## bare Cu(111) versus methylated amorphous SiO2 (a model of SiOCH), with 2.8 Si-CH3 and 1.4 OH per nm², initial uptake of bis(ethylcyclopentadienyl)ruthenium after the inhibitor butylphosphonic acid (100 Pa; a full layer wherever it stays), precursor at 10 Pa
transition-state theory on r2SCAN+rVV10 (no better than guessing on published processes) results
remark: this method missed its lab check on sticking probabilities; first steps on ideal surfaces, not a film's selectivity; one patch of a glass that a learned potential made; the slab may have a lower form; this approach missed its lab check on selectivity; uptake on Cu(111) is rough
lg of the substrate-to-substrate uptake rate ratio, Cu(111) divided by SiOCH, T = 150 °C: -23.9
lg of the substrate-to-substrate uptake rate ratio, Cu(111) divided by SiOCH, T = 250 °C: -19.3
lg of the substrate-to-substrate uptake rate ratio, Cu(111) divided by SiOCH, T = 350 °C: -16.1